Simulation summary

AM05 gives SrCaRh2Sn2 (space group Imma) (remark: doubtful: it includes the strain energy of another functional's geometry) a mixing enthalpy with respect to P4/nmm SrRhSn and P4/nmm CaRhSn of 6.233 meV atom⁻¹.